Calculations on Ra3SrS4 in Cmmm with mBJ (remark: doubtful) yield an electron effective mass of 0.54 mₑ.

Calculations on Rb2NbSeBr3F2 in Fmm2 with r2SCAN (remark: doubtful) yield a hole effective mass (harmonic mean over directions) of 1.326 mₑ.

With PET-OMat-S (machine-learned potential), we obtain for ZrZnSn2 in P4/mmm a lowest zone-center optical phonon frequency (negative if imaginary) of 65.07 cm⁻¹.

With PBEsol, we obtain for Zn2SSe in I-42d (+1% biaxial strain in the (110) plane) (remark: without LO-TO splitting) an ω_max(Γ) of 308 cm⁻¹.

Calculations on CaLaNiCu in Amm2 (-1.5% uniaxial strain along [001]) with PET-OMAD-S (machine-learned potential) (remark: doubtful: it relaxed to a cell whose proportions differ from the given one's by over 8%) yield an E_strained − E_unstrained of 0.650 meV atom⁻¹ and a uniaxial stress (tension positive) of -0.662 GPa.

With PET-MAD-S 1.6 (machine-learned potential), we obtain for Mg2PbS3 in P-3m1 a compression modulus of 70 GPa.

With r²SCAN+D3(BJ), we obtain for NaSnP in P63mc a formation energy from the elements of -0.41 eV per atom.

Calculations on YLu2TaO7 in Cmcm with HSE06 yield a hole effective mass (harmonic mean over directions) of 1.456 mₑ.

Calculations on In2BiSe in R-3m with r2SCAN yield a C13 of 42.96 GPa, a C33 of 68.20 GPa, a C44 of 23.68 GPa, a Poisson's ratio (Voigt–Reuss–Hill average) of 0.354, a polycrystalline longitudinal elastic wave velocity vl of 3.088 km s⁻¹ and a polycrystalline transverse sound velocity of 1.467 km s⁻¹.

Calculations on K2HfRuO6 in Fm-3m with BLYP (remark: doubtful: it includes the strain energy of another functional's geometry) yield a formation energy from the elements of -2.12 eV per atom.

With HSE06, we obtain for CsTlTiF6 in P312 (at the lattice parameters of CsTlZrF6) a computed Eg^dir of 5.699 eV.

With HSE06, we obtain for MgCdSe2 in P4/mmm (remark: without LO-TO splitting) an ω_max(Γ) of 172 cm⁻¹.